{"compound": "NV⁻ defect in diamond containing 0.685% carbon-13 and strained by (−1.5, +1.5, 0)%", "method": "r2SCAN hyperfine tensors", "number of nuclear memories per center": 0.274}